We ran rev-vdW-DF2 on substitutional As at the Ti site 4.7 Å below the Si-terminated C54-TiSi2(111) surface (crystal axes a, b, c in order of increasing length) (remark: the clean surface is partly reconstructed) and found that its height of As above the clean surface's top atoms is -4.95 Å, its displacement of As from the lattice site is 0.46 Å, its distance from As to the nearest Si is 2.37 Å, its distance from As to the nearest Ti is 2.86 Å, its Bader charge of As is -0.52 e and its largest displacement of a host atom is 0.27 Å.

When As in place of one Cu atom in the top plane of the Cu(100) surface is calculated with rev-vdW-DF2, the height of As above the clean surface's top atoms is 0.28 Å, the displacement of As from the lattice site is 0.28 Å, the distance from As to the nearest Cu is 2.57 Å, the Bader charge of As is -0.29 e and the largest displacement of a host atom is 0.07 Å.

When As in place of one Al atom 2.1 Å below the Al/Co-terminated CoAl(110) surface is calculated with rev-vdW-DF2, the height of As above the clean surface's top atoms is -2.11 Å, the displacement of As from the lattice site is 0.01 Å, the distance from As to the nearest Co is 2.31 Å, the Bader charge of As is -0.24 e and the largest displacement of a host atom is 0.14 Å.

When As in place of one N atom 2.1 Å below the TiN(100) surface is calculated with rev-vdW-DF2, the height of As above the clean surface's top atoms is -1.96 Å, the displacement of As from the lattice site is 0.19 Å, the distance from As to the nearest Ti is 2.29 Å, the Bader charge of As is -1.07 e and the largest displacement of a host atom is 0.50 Å.

We ran rev-vdW-DF2 on one As dopant at a first-layer Ru lattice site of the Ru(10-10) slab and found that its height of As above the clean surface's top atoms is 0.04 Å, its displacement of As from the lattice site is 0.04 Å, its distance from As to the nearest Ru is 2.63 Å, its Bader charge of As is -0.15 e and its largest displacement of a host atom is 0.10 Å.

We ran rev-vdW-DF2 on As in place of one Mo atom 0.7 Å below the stepped Mo(321) surface and found that its height of As above the clean surface's top atoms is -0.50 Å, its displacement of As from the lattice site is 0.32 Å, its distance from As to the nearest Mo is 2.62 Å, its Bader charge of As is -0.66 e and its largest displacement of a host atom is 0.09 Å.

When As-doped stepped Ir(211) (one dopant atom on the Ir site 2.2 Å below the surface) is calculated with rev-vdW-DF2, the height of As above the clean surface's top atoms is -2.26 Å, the displacement of As from the lattice site is 0.02 Å, the distance from As to the nearest Ir is 2.58 Å, the Bader charge of As is 0.46 e and the largest displacement of a host atom is 0.07 Å.

When the Sc-terminated ScSi(010) slab with As substituted at one Sc site 2.6 Å below the surface (axes c < a < b) is calculated with rev-vdW-DF2, the height of As above the clean surface's top atoms is -3.31 Å, the displacement of As from the lattice site is 0.68 Å, the distance from As to the nearest Si is 2.34 Å, the Bader charge of As is -0.73 e and the largest displacement of a host atom is 0.26 Å.

When substitutional As at the Co site 1.9 Å below the Co/Si-terminated CoSi2(110) surface is calculated with rev-vdW-DF2 (remark: metastable, as a structure with a displaced host atom lies lower), the height of As above the clean surface's top atoms is -1.69 Å, the displacement of As from the lattice site is 0.24 Å, the distance from As to the nearest Si is 2.56 Å, the Bader charge of As is -0.92 e and the largest displacement of a host atom is 0.51 Å.

We ran rev-vdW-DF2 on substitutional As on the Si site 0.6 Å below the Ni-terminated δ-Ni2Si(100) surface (off-site relaxation of As, indices for a cell with b < a < c) and found that its height of As above the clean surface's top atoms is 0.22 Å, its displacement of As from the lattice site is 0.83 Å, its distance from As to the nearest Ni is 2.29 Å, its Bader charge of As is -0.13 e and its largest displacement of a host atom is 0.16 Å.